Computed values

formula & symmetry & case & theory & remark & result \\
\hline
Y$_2$PdGe$_2$ & No. 127 & neutral palladium-on-germanium antisite defect, 30-atom cell, from the pure elements & PBEsol & - & E$_f$ 0.6 eV \\
Mg$_2$Mo$_4$Ni$_5$Rh & No. 139 & - & r2SCAN & - & calculated density 8.567 g/cm³; mean nearest-neighbor separation 2.616 angstrom; unit-cell parameter a 3.798 angstrom; unit-cell edge length c 22.27 angstrom; Rh–neighbour distance averaged over the 12 closest atoms 2.706 angstrom; Ni–neighbour distance averaged over the 12 closest atoms 2.658 angstrom \\
LaIrSbO(100) & No. 129 & 10.5 Å film & LDA & doubtful: it includes the strain energy of another functional's geometry & surface energy σ 1.2 J/m2 \\
rock-salt ZnO(110) & No. 225 & 7.6 Å film & r2SCAN & - & surface energy σ 1.8 J/m2 \\